Simulation summary

Q: What does DFT (PBE) give for Mn$_3$ZnF$_8$ (#10)?
A: The formation energy is -2.28 eV per atom.

Task: estimate the PET-OMat-S (machine-learned potential) result for In4AlAs5 (Cm).
Answer: formation energy -0.28 eV per atom

Task: estimate the PBE+D3 result for CaHgF$_4$ (#65).
Answer: formation energy -2.81 eV per atom

Task: estimate the PET-OMAD-S (machine-learned potential) result for In$_4$AlAs$_3$PSb (#1).
Answer: formation energy -0.21 eV per atom

Q: What does DFT (PBEsol) give for Hg$_4$Te$_3$Se (#215)?
A: The formation energy is -0.15 eV per atom.

Q: What does AM05 give for Hf$_6$CN$_5$ (#12) (remark: doubtful: it includes the strain energy of another functional's geometry)?
A: The formation energy is -1.89 eV per atom.

Task: estimate the PBE+D3(BJ) result for Al$_3$P$_2$As (#156) (remark: doubtful: it includes the strain energy of another functional's geometry).
Answer: formation energy -0.52 eV per atom

Q: What does SCAN give for KNa$_3$Te$_2$ (#115)?
A: The formation energy is -1.07 eV per atom.

Task: estimate the DFT (PBE) result for CuTiSn (#186).
Answer: formation energy -0.22 eV per atom

Q: What does PET-OMat-S (machine-learned potential) give for Mo$_6$MnFeAl$_4$ (#107)?
A: The formation energy is -0.14 eV per atom.

Task: estimate the PBE+D3(BJ) result for ZrMo$_2$O$_8$ (#164).
Answer: formation energy -2.38 eV per atom

Task: estimate the DFT (PBE) result for Ba3SrZr2Sn2O12 (I4mm) (remark: doubtful: it includes the strain energy of another functional's geometry).
Answer: formation energy -2.74 eV per atom

Task: estimate the PET-OMAD-S+D3(BJ) (machine-learned potential) result for Bi$_3$SbSe$_2$Te$_4$ (#8).
Answer: formation energy -0.25 eV per atom

Q: What does r2SCAN+rVV10 give for ilmenite-type CoTiO$_3$ (remark: doubtful: it includes the strain energy of another functional's geometry)?
A: The formation energy is -2.52 eV per atom.
Experiment gives it a formation enthalpy of -1207.5 kJ/mol (trigonal, 298 K).

Task: estimate the DFT (PBE) result for Ni$_2$B (#140).
Answer: formation energy -0.29 eV per atom
In the lab, Ni2B (I4/mcm) shows a formation enthalpy of -63.8 kJ/mol (tetragonal, 298 K).

Q: What does DFT (PBEsol) give for fluorite-type CoSi$_2$ (#225) (remark: doubtful: it includes the strain energy of another functional's geometry)?
A: The formation energy is -0.58 eV per atom.
As measured, CoSi2 (Fm-3m) has a formation enthalpy of -99 kJ/mol (298 K).